Within PBE+D3(BJ), AlB7N8 [Cm] is found to have an electron effective mass of 1.61 electron masses. orthorhombic Ga$_2$BP$_3$ [Imm2] (+3% (001) biaxial strain, out-of-plane dimension fixed) was studied in DFT-PBEsol, where its electron effective mass equals 0.33 electron masses. Within GFN1-xTB (tight binding), hexagonal WSeS [P$\bar{6}$m2] ((0001)-plane biaxial strain: +1.2%) is found to have an electron effective mass of 0.92 electron masses. A sheet of ZrNBr was studied in DFT (LDA), where its electron effective mass equals 0.59 electron masses. rhombohedral LaLuO$_3$ [R$\bar{3}$c] (at 16 GPa) was studied in DFT-PBEsol, where its electron effective mass equals 0.73 electron masses. PbCdSSe [P3m1] (-1% uniaxial strain along [11-20]) was studied in SCAN (remark: doubtful), where its electron effective mass equals 0.28 electron masses. Within PBE+D3(BJ), trigonal Ga$_2$TeSe [P3m1] is found to have an electron effective mass of 0.08 electron masses. Within DFT-PBEsol, Y3Sc2Ga3N8 [Cm] is found to have an electron effective mass of 0.61 electron masses.